{"compound": "orthorhombic AsCdP", "space_group": "I2₁2₁2₁, No. 24", "method": "G0W0@r²SCAN (with r²SCAN's spin-orbit coupling added)", "smallest direct bandgap in single-shot GW (G₀W₀) with spin–orbit effects [eV]": 1.80, "theoretical E_g,dir − E_g (G0W0+SOC) [eV]": 0.62}
{"compound": "monoclinic BiLi₅S₄", "space_group": "P2/m, No. 10", "method": "r²SCAN+D4", "shear modulus G [GPa]": 28, "elastic modulus (E) [GPa]": 69}